First-principles data

LAK gives a neutral Ni-on-Ru antisite defect (Ni$_{\mathrm{Ru}}$) in Sc$_{2}$RuNi (Fm$\bar{3}$m) (32-atom supercell) a density of states within about 0.4 eV of the Fermi level of 0.466 states/eV per atom.